Calculated properties

Formula & Symmetry & Case & Method & Result \\
\hline
monoclinic zirconia & - & Au replacing Zr, charge +2, spin 1/2, about C1 symmetry, nucleus: O with 1 Au at 2.04 Å and 3 Zr at 2.19 to 2.42 Å, 2.71 Å from the atom with the most spin & PBEsol on HSE06 geometries & ¹⁷O isotropic hyperfine coupling constant -1.96 MHz; electron–nuclear dipolar coupling constant T for ¹⁷O (A∥ = A$_{iso}$ + 2T) -5.09 MHz; oxygen-17 quadrupole coupling constant (QCC) -7.58 MHz; Voronoi spin population of the atom 0.030 electrons \\
monoclinic HfO2 & P21/c & Sn on Hf's site next to W on Hf's site, charge 0, spin 1, about C1 symmetry, nucleus: O with 1 W at 2.02 Å and 2 Hf at 2.06 to 2.15 Å, 2.02 Å from the atom with the most spin & hybrid DFT (HSE06) & ¹⁷O isotropic hyperfine coupling constant -0.92 MHz; electron–nuclear dipolar coupling constant T for ¹⁷O (A∥ = A$_{iso}$ + 2T) -2.26 MHz; oxygen-17 quadrupole coupling constant (QCC) -2.37 MHz; η$_{Q}$ 0.74; Voronoi spin population of the atom 0.056 electrons; p contribution to the site's PAW-sphere spin magnetisation 0.014 electrons \\